Simulation summary

Formula & Space group & System & Method & Calculated VBM–CBM gap [eV] & expt. \\
\hline
tetragonal NaCuO & I4/mmm & - & HSE06+D4 & 2.66 & - \\
trigonal In$_2$GaPAs$_2$(11-20) surface & P3m1 & 8.3 Å slab & DFT (LDA) & 1.03 & - \\
trigonal PtSeTe & P3m1 & - & DFT-PBE & 0.00 & - \\
alpha-quartz germanium(IV) oxide(0001) surface & - & 7.6 Å slab & HSE06@PBE & 4.54 & bulk GeO2 (hexagonal, quartz type, P3121): band gap 6.6 eV \\
Sn2GeSi & R3m & (11-20) surface, 6.5 Å film, hydrogen-capped & DFT-PBEsol & 1.09 & - \\
cubic sodium thallide(110) surface & Pm-3m & 16.3 Å slab & PBE+D3(BJ) & 0.00 & - \\
zinc-blende gallium monophosphide & - & - & HSE06@PBE & 2.30 & band gap 2.26 eV (zinc blende, indirect) \\
orthorhombic TiMo$_2$RuN$_2$(100) surface & Imm2 & 4.2 Å slab & r²SCAN+rVV10 & 0.00 & - \\
9R-zinc monosulfide & - & - & revTPSS & 2.55 & ZnS (phase not stated): band gap 3.54 eV (300 K, direct) \\
wurtzite indium monoantimonide(11-20) surface & - & 9.4 Å slab & DFT (LDA) & 0.91 & bulk InSb (zincblende, F-43m): band gap 0.17 eV (300 K) \\
trigonal ordered Hf$_{0.5}$Zr$_{0.5}$S$_2$ & P-3m1 & - & B3LYP & 1.95 & - \\
monoclinic TiTaMoSi$_6$ & P2 & - & DFT-PBEsol & 0.00 & - \\
CoPtSi4 & P4/mmm & (101) surface, 9.6 Å film & DFT (LDA) & 0.00 & - \\
monoclinic Li$_3$In$_2$CoO$_6$ & C2/m & - & DFT-PBEsol & 1.27 & - \\
Sn2PtS3Se3 & Cm & sheet, 1 layer & HSEsol & 1.61 & - \\
NbCoSn & F-43m & - & GW (G0W0 from PBEsol) & 0.97 & - \\